Computed values

With optB88-vdW, we obtain for a Li substitutional on Ga (12-fold site) in tetragonal Zr-Ir-Ga compound ZrIrGa5 [P4/mmm] (sublattice concentration 1/20) a DOS within ~0.4 eV of EF of 0.362 states/eV per atom.
With PBEsol, we obtain for monoclinic Pd-Cu-Sn compound Pd2Cu2Sn [C2/m] a DOS within ~0.4 eV of EF of 0.376 states/eV per atom.
Calculations on a Br substitutional on O (5-fold site) in orthorhombic LaVO3 (sublattice concentration 1/24) with PBEsol (remark: not the ground state) yield a DOS within ~0.4 eV of EF of 0.470 states/eV per atom, a spin polarization near the Fermi level of 86.16 %, a total magnetization of the cell of 16.97 μ_B and a largest local magnetic moment (spin contribution) of 1.622 μ_B.
With r2SCAN, we obtain for a Sn substitutional on Ti (site 1 of 2) in monoclinic Ti3C2O [C2/m] (sublattice concentration 1/18) a DOS within ~0.4 eV of EF of 0.332 states/eV per atom.
With PBEsol, we obtain for orthorhombic Nb-Co-Ag compound Nb2Co3Ag [Ama2] a DOS within ~0.4 eV of EF of 1.249 states/eV per atom.
With PBEsol, we obtain for a neutral missing Ti atom (16-fold site) in rhombohedral Ti-Al compound Ti7Al6 [R-3m] (calculated in a cell of 52 atoms) a DOS within ~0.4 eV of EF of 0.841 states/eV per atom.
Calculations on monoclinic zirconium nickel aluminum antimonide Zr2Ni4AlSb [C2/m] with r2SCAN+rVV10 yield a DOS within ~0.4 eV of EF of 0.502 states/eV per atom.
With r2SCAN, we obtain for an Y substitutional on Zr in tetragonal Zr-Ir-In compound ZrIrIn5 [P4/mmm] (sublattice concentration 1/4) a DOS within ~0.4 eV of EF of 0.378 states/eV per atom.
With r2SCAN+SOC, we obtain for a Ta substitutional on Ca in orthorhombic strontium calcium gallium silicide SrCaGaSi [Amm2] (sublattice concentration 1/7) a DOS within ~0.4 eV of EF of 0.426 states/eV per atom.
With r2SCAN, we obtain for a Zn substitutional on Si in trigonal magnesium yttrium platinum silicide Mg3Y3PtSi2 [P31m] (sublattice concentration 1/12) a DOS within ~0.4 eV of EF of 0.391 states/eV per atom.
Calculations on a Sn substitutional on Mo in A15 Mo3Ge (sublattice concentration 1/24) with LDA yield a DOS within ~0.4 eV of EF of 0.554 states/eV per atom.
With PBEsol, we obtain for a Se substitutional on Sb (site 1 of 2) in monoclinic ordered In0.75Ga0.25Sb [C2] (sublattice concentration 1/12) a DOS within ~0.4 eV of EF of 0.412 states/eV per atom.
With LDA, we obtain for cubic Zr-Au-Cu compound ZrAuCu4 [F-43m] a DOS within ~0.4 eV of EF of 0.443 states/eV per atom.
Calculations on tetragonal W-Rh-Ni compound WRhNi2 [P4/mmm] with PBEsol yield a DOS within ~0.4 eV of EF of 1.062 states/eV per atom.
Calculations on a neutral Xe interstitial in Y3Fe4Si4 [I-43m] (33-atom cell) with HSE06 yield a DOS within ~0.4 eV of EF of 0.407 states/eV per atom.
Calculations on orthorhombic copper bismuth sulfide Cu3BiS4 [Pmn21] with HISS yield a DOS within ~0.4 eV of EF of 0.416 states/eV per atom.